ScNiAl2 (Cmcm), uniaxial strain ∥ [100]: +3.6%, transverse dimensions constant | r2SCAN | average distance from each atom to its closest neighbor 2.470 Å | shortest Ni–X distance (X in the first shell) 2.423 Å | maximum distance from Ni to its first-shell neighbors 2.980 Å
1T-TiS2, shear strain of +1.5% between the [1-100] and [11-20] directions | r2SCAN+D3(BJ) | average distance from each atom to its closest neighbor 2.409 Å | shortest S–X distance (X in the first shell) 2.409 Å | maximum distance from S to its first-shell neighbors 2.423 Å
ordered Si0.5Ge0.5O2 (I-4) | HSE06 (remark: doubtful: two programs disagree under PBEsol) | average distance from each atom to its closest neighbor 1.636 Å
CrTa4NbB6 (P2/m), in the CrTa4NbC6 lattice | r2SCAN | average distance from each atom to its closest neighbor 2.184 Å | average B-site bond length (6 nearest neighbors) 2.218 Å
C9H8BrNS (P-1) | HSE06+D3 | average distance from each atom to its closest neighbor 1.211 Å | shortest Br–X distance (X in the first shell) 1.871 Å | maximum distance from Br to its first-shell neighbors 1.871 Å
Sc3BiN (Pm-3m), on the lattice of Sc3InN | r2SCAN | average distance from each atom to its closest neighbor 2.412 Å | average Bi-site bond length (12 nearest neighbors) 3.150 Å
ordered ZnS0.25Se0.75 (Amm2), uniaxial strain ∥ [010]: -1.5%, transverse dimensions constant | r2SCAN | average distance from each atom to its closest neighbor 2.381 Å | shortest S–X distance (X in the first shell) 2.338 Å | maximum distance from S to its first-shell neighbors 2.370 Å
Ba2RuZnO6 (I4/mmm), in the Sr2RuZnO6 lattice | r2SCAN | average distance from each atom to its closest neighbor 2.083 Å | average Ba-site bond length (12 nearest neighbors) 2.786 Å
MgZnPbTiO6 (R3), on the lattice of MgZnPbMnO6 | r2SCAN | average distance from each atom to its closest neighbor 1.954 Å | average Ti-site bond length (6 nearest neighbors) 1.979 Å
WRu2Pt (Amm2), -3% biaxial strain in the (001) plane, other dimensions held | r2SCAN | average distance from each atom to its closest neighbor 2.607 Å | shortest W–X distance (X in the first shell) 2.564 Å | maximum distance from W to its first-shell neighbors 2.887 Å
Mo2Zr2S5Te3 (P3m1), in the Mo2W2S5Te3 lattice | r2SCAN+rVV10 | average distance from each atom to its closest neighbor 2.544 Å | average Zr-site bond length (6 nearest neighbors) 2.629 Å
Ti2FePd9 (P4/mmm), shear strain of +3% between the [001] and [100] directions | PBEsol | average distance from each atom to its closest neighbor 2.678 Å | shortest Pd–X distance (X in the first shell) 2.659 Å | maximum distance from Pd to its first-shell neighbors 2.803 Å
TiCrB4 (P6/mmm), on the lattice of MnCrB4 | PBEsol | average distance from each atom to its closest neighbor 1.878 Å | average Ti-site bond length (12 nearest neighbors) 2.287 Å
AgAlO2 (R-3m), on the lattice of AgGaO2 | r2SCAN | average distance from each atom to its closest neighbor 2.017 Å | average Al-site bond length (6 nearest neighbors) 1.970 Å
Rh4LiGaGe2 (P4/mmm), in the Co4LiGaGe2 lattice | r2SCAN | average distance from each atom to its closest neighbor 2.434 Å | average Rh-site bond length (8 nearest neighbors) 2.437 Å
CaLaAg2Pb2 (P-3m1), in the CaLaCu2Pb2 lattice | r2SCAN | average distance from each atom to its closest neighbor 2.881 Å | average Ag-site bond length (3 nearest neighbors) 2.723 Å